Calculated properties

HISS predicts that O at an interstitial site near the interface between the MoS2 monolayer and its amorphous HfO2 overlayer (0.0 Å into the monolayer MoS2 from interface 2, bonded to 1 Hf + 1 S at charge 0, bonded to 1 Hf + 1 S at charge -2) (remark: one site in one model; includes a wider rearrangement of the stack; not converged with the cell's size; the same calculation in HSE06 missed its lab check) has a Hubbard U of the defect level, U_eff, with q = -1 as the middle charge state of -0.10 eV.
LAK ΔSCF on r²SCAN geometries predicts that the nearest metal to an H on metal at an O vacancy holding one H (charge +1) in amorphous In-Ga-Zn oxide (In:Ga:Zn = 1:1:4) (remark: not checked against measurements; a learned potential made the glass; without the cell's charged background, about 0.2 eV higher per unit of positive charge; some sites include a lasting rearrangement of the glass) has a mean Ga 2p core-level binding-energy shift over 8 Ga sites (relative to the Ga mean in the defect-free film) of 0.36 eV, a minimum Ga 2p core-level shift (CLS) across 8 Ga sites, referenced to the mean Ga binding energy in the defect-free film of 0.05 eV, a Ga 2p core-level binding energy shift relative to the Ga average in the defect-free film (maximum over 8 sites where the atom is Ga) of 0.63 eV, a mean Zn 2p core-level binding-energy shift over 9 Zn sites (relative to the Zn mean in the defect-free film) of 0.44 eV, a minimum Zn 2p core-level shift (CLS) across 9 Zn sites, referenced to the mean Zn binding energy in the defect-free film of 0.09 eV and a Zn 2p core-level binding energy shift relative to the Zn average in the defect-free film (maximum over 9 sites where the atom is Zn) of 0.95 eV.
r²SCAN+rVV10 gives antipolar orthorhombic (Pbca) HfO2 with Gd on 12.5% of the cation sites and F on 6.25% of the anion sites (stress-free, one quasi-random Hf28Gd4O60F4 cell) a F effective coordination number of 2.8 and an average first-shell bond length of F of 2.231 angstrom.
PW6B95-D3(BJ)//ωB97X-D3(BJ) predicts that the gas-phase formation of Mo(HCOO)Br3 and HBr from MoBr4 and HCOOH by protonolysis (remark: the same calculation in ωB97M-V missed its lab check on transition metals' reaction enthalpies) has a ΔH of reaction at 298 K of 28.3 kJ/mol.